Mg2O4Si (P-3m1), P-3m1 symmetry prior to optimization
functional: PBE+D4
computed band gap: 4.8 eV
measured: Mg2O4Si (forsterite, Pnma): optical gap = 7.5 eV (single crystal, onset of absorption, possibly excitonic, band gap may be higher, optical transmission)

LuNi2O5Sr (Pmma)
functional: PBE+U
net magnetic moment μ: 0.3 μ_B/atom

In4Li5 (P-3m1)
functional: PET-OMAD-S (machine-learned potential)
V/N: 19 Å³ per atom

AlGa4In2P7 (Imm2)
functional: GFN1-xTB (tight binding)
Debye temperature from elastic constants: 349.9 K

sulvanite Cu3NbS4 (P-43m)
functional: DFT-PBEsol
wavenumber of the lowest-lying optical phonon at the Brillouin zone centre (negative if imaginary): 90.10 cm^-1

CoFe3Ni5Pt3 (Pmm2), biaxial ε∥ = -1.5%, (001) plane
functional: DFT-PBE
net magnetic moment μ: 1.2 μ_B/atom

Zr (Fm-3m)
functional: DFT-PBEsol
remark: doubtful
average nearest-neighbour interatomic distance: 3.158 Å
⟨d⟩ from the Zr site to its 12 NNs: 3.158 Å

HfZrGe2O8 (I-4)
functional: DFT-PBE
remark: doubtful
hole effective mass (harmonic mean over directions): 1.482 m_e